Calculated properties

According to r²SCAN+rVV10 on r²SCAN geometries, an extra Al atom in phosphosilicate glass with one P to eight Si (mean over cells' lowest sites) (remark: not checked against measurements; the glass is a bond-switching model) has a (3+/+) charge transition level above the VBM of 0.82 eV.
According to PBE0-D4//rev-vdW-DF2, the sublimation 1/2 Al2(C5H9O2)2(C4H9)4(s) → AlC13H27O2(g) (C5H9O2 has SMILES [O-]CC1CCCO1, C4H9 has SMILES [CH2-]C(C)C) (molecular crystal, space group P-1, 1 formula unit per primitive cell) (remark: the same calculation in rev-vdW-DF2 missed its lab check on differences between like compounds) has a static energy of sublimation ΔE_sub, phonons and molecular vibrations excluded of 157.3 kJ mol⁻¹ and a heat of sublimation at 298 K (approximated as static energy − 2RT) of 152.3 kJ mol⁻¹.